{"compound": "Al4Si2SeS", "space_group": "Aem2", "method": "PBEsol", "V/N [Å³/atom]": 22.4}
{"compound": "BaSrZrTiO6", "space_group": "F-43m", "system": "+3% axial strain in the [001] direction", "method": "r²SCAN", "V/N [Å³/atom]": 13.7}
{"compound": "Ti2Pt3", "space_group": "Cmcm", "method": "MEAM (force field)", "V/N [Å³/atom]": 15.6}
{"compound": "Y8C2BiPb3", "space_group": "Amm2", "method": "PET-MAD-S 1.6 (machine-learned potential)", "V/N [Å³/atom]": 26.6}